Computed values

Q: What does mBEEF give for a neutral Ba vacancy (VBa) in BaCa2P2 (space group No. 164) (45-atom simulation cell)?
A: The net spin magnetic moment per cell is 2 μ_B and the maximum atom-resolved spin moment is 0.107 μ_B.

Q: What does r2SCAN give for H incorporated on the O sublattice (HO) in scheelite-type CaMoO4 (space group No. 88) (sublattice concentration 1/16)?
A: The net spin magnetic moment per cell is 1 μ_B.

Task: estimate the mBEEF result for P substituting for O (site 3 of 4) in MgZn3O4 (space group Pmc21) (1 in 16) (remark: doubtful).
Answer: net spin magnetic moment per cell 1 μ_B

Task: estimate the LDA+U result for Cr incorporated on the Mn sublattice (CrMn) in H4MnPO5F (space group No. 2) (sublattice concentration 1/4).
Answer: net spin magnetic moment per cell 19 μ_B and maximum atom-resolved spin moment 4.660 μ_B

Task: estimate the r2SCAN+rVV10 result for Sn incorporated on the Ti sublattice (Sn(Ti)) in Ti2VO5 (space group No. 15) (sublattice concentration 1/8).
Answer: net spin magnetic moment per cell 12 μ_B and maximum atom-resolved spin moment 2.012 μ_B

Task: estimate the HSE06 result for a neutral Cd vacancy (site 2 of 3) in Cd6S5Se (space group P31m) (36-atom cell) (remark: doubtful).
Answer: net spin magnetic moment per cell 2 μ_B

Q: What does MS-PBEl give for Y incorporated on the Mg sublattice (YMg) in MgSiO3 ilmenite (sublattice concentration 1/8)?
A: The net spin magnetic moment per cell is 0.924 μ_B and the maximum atom-resolved spin moment is 0.519 μ_B.

Task: estimate the vdW-DF2 result for As incorporated on the S sublattice (AsS) (site 1 of 3) in ordered HfS1.5Se0.5 (space group No. 156) (sublattice concentration 1/12) (remark: doubtful).
Answer: net spin magnetic moment per cell 0.310 μ_B and maximum atom-resolved spin moment 0.123 μ_B